{"compound": "KSnAs", "space_group": "P63mc, #186", "method": "r2SCAN+rVV10", "lattice thermal conductivity along a at 300 K by the Boltzmann equation in r2SCAN [W/(m K)]": 4.06, "lattice thermal conductivity along b at 300 K by the Boltzmann equation in r2SCAN [W/(m K)]": 4.06, "lattice thermal conductivity along c at 300 K by the Boltzmann equation in r2SCAN [W/(m K)]": 2.19, "free path beyond which half of the heat is carried at 300 K by the Boltzmann equation in r2SCAN [nm]": 28.3, "mean lattice thermal conductivity with one isotope of each element at 300 K by the Boltzmann equation in r2SCAN [W/(m K)]": 3.49, "share of the heat-carrying phonons' scattering that is by four-phonon collisions at 300 K by the Boltzmann equation in r2SCAN [%]": 11.9}
{"compound": "HfP", "space_group": "Fm-3m, #225", "method": "isotropic Eliashberg theory in r2SCAN", "superconducting temperature by isotropic Eliashberg theory [K]": 5.0}
{"compound": "AgCuInGaTe4", "space_group": "I-4, #82", "method": "r2SCAN meta-GGA", "lattice thermal conductivity along a at 300 K by the Boltzmann equation in r2SCAN [W/(m K)]": 3.73, "lattice thermal conductivity along b at 300 K by the Boltzmann equation in r2SCAN [W/(m K)]": 3.73, "lattice thermal conductivity along c at 300 K by the Boltzmann equation in r2SCAN [W/(m K)]": 3.47, "free path beyond which half of the heat is carried at 300 K by the Boltzmann equation in r2SCAN [nm]": 128.7, "mean lattice thermal conductivity with one isotope of each element at 300 K by the Boltzmann equation in r2SCAN [W/(m K)]": 3.66, "share of the heat-carrying phonons' scattering that is by four-phonon collisions at 300 K by the Boltzmann equation in r2SCAN [%]": 18.3}
{"compound": "Sr2ZnMoO6", "space_group": "I4/m", "method": "HSE06 hybrid DFT", "computed least direct gap [eV]": 3.79}
{"compound": "BaPo", "space_group": "Fm-3m", "system": "(100) surface", "method": "r2SCAN+rVV10", "ionization energy [eV]": 4.4}
{"compound": "Cu2GeSeS2", "space_group": "Cc, #9", "system": "temperature: 300", "method": "Boltzmann equation in the hybrid HSE06", "mean lattice thermal conductivity at 300 K by the Boltzmann equation in HSE06 [W/(m K)]": 2.28, "lattice thermal conductivity in HSE06 at 300 K in the worst direction [W/(m K)]": 2.03, "ratio of the best direction's lattice thermal conductivity to the worst's at 300 K by the Boltzmann equation in HSE06": 1.32, "mean width of the phonons, as a share of their frequency, at 300 K by the Boltzmann equation in HSE06 [%]": 4.29, "share of the lattice thermal conductivity that is tunnelling between modes at 300 K by the Boltzmann equation in HSE06 [%]": 7.44}
{"compound": "ordered Hf0.5Zr0.5Pt3", "space_group": "P63/mmc, #194", "system": "start: PBEsol", "method": "G0W0 from PBEsol", "lifetime of electrons at 2 eV by G0W0 from PBEsol [fs]": 17.3, "inelastic mean free path of electrons at 2 eV by G0W0 from PBEsol [nm]": 3.8, "lifetime of holes at 2 eV by G0W0 from PBEsol [fs]": 12.4, "inelastic mean free path of holes at 2 eV by G0W0 from PBEsol [nm]": 3.3, "inelastic mean free path of electrons at 5 eV by G0W0 from PBEsol [nm]": 0.9}
{"compound": "Ba2ZnTeO6", "space_group": "Fm-3m, #225", "method": "a learned potential, at 300 K with vibrations, on a structure that the potential relaxed and DFT didn't", "volume at 300 K with vibrations by a learned potential [Å³ per atom]": 13.45}